Computed values

1. sodium gallium hydride (NaGaH₄) in #159: r2SCAN+rVV10 net spin moment 0.0 μ_B/atom
2. CsAs3O5 in P21/c: r2SCAN+rVV10 net spin moment 0.0 μ_B/atom
3. La₃O₄Br in #123: r2SCAN net spin moment 0.0 μ_B/atom
4. Ag₃Ta₃O₆(BO₃)₂ in #189: r2SCAN net spin moment 0.0 μ_B/atom
5. Ho₂RhCu₂ in #127: r2SCAN (remark: 4f moments left out) net spin moment 0.0 μ_B/atom
6. ErScWO6 in P312: r2SCAN (remark: 4f moments left out) net spin moment 0.0 μ_B/atom
7. scandium oxyhydroxide (ScO(OH)) in #186: r2SCAN+rVV10 net spin moment 0.0 μ_B/atom
8. Li₂Mg₄Hf₉N₁₄ in #164: r2SCAN+rVV10 net spin moment 0.0 μ_B/atom